DFT results

r2SCAN, static, by perturbation theory predicts that InPSe₂S₂ (space group C2) has a static SHG d_max (parallel polarizations) of 53.89 pm/V and a static powder d_eff of 36.96 pm/V.

r2SCAN, static, by perturbation theory gives CsAlTiO₄ (space group F-43m) a static SHG d_max (parallel polarizations) of 4.41 pm/V and a static powder d_eff of 3.23 pm/V.

r2SCAN, static, by perturbation theory gives Mg₂Sb₃(BF₄)₄F₉ (space group P1) a static SHG d_max (parallel polarizations) of 1.70 pm/V and a static powder d_eff of 0.93 pm/V.

r2SCAN, static, by perturbation theory gives Mg₃GeSb₄(BF₄)₄F₁₈ (space group P1) a static SHG d_max (parallel polarizations) of 1.60 pm/V and a static powder d_eff of 0.91 pm/V.